Compound & System & Theory & Remark & C_Q (e²qQ/h) of ⁶⁷Zn [MHz] \\
\hline
amorphous InGaZnO4 (cooled at 3 K/ps) & Zn atom (bonded to 4 O; 3.39 Å from the defect) at interstitial H (charge -1; as H on metal; nearest metals Zn at 1.6 Å, In at 1.8 Å, In at 3.4 Å, In at 3.4 Å and Zn at 3.4 Å) & HSE06 on r2SCAN geometries & such values missed their lab check; a learned potential made the glass; usually not the lowest form at this charge; includes a lasting rearrangement of the glass; the sign means little, as η is near 1 & 19.5 \\